anhydrous carnotite (KO₆UV); DFT (r2SCAN); net spin moment 0.0 μ_B/atom
In₁₄MgO₂₄Tc (P1); DFT (r2SCAN) (remark: the magnetic order is undecided); net spin moment 0.1 μ_B/atom
3R-Se₂Ta; r2SCAN+D4; net spin moment 0.0 μ_B/atom
AsNaP₅Pd₃ (C2/c); DFT-PBEsol; net spin moment 0.0 μ_B/atom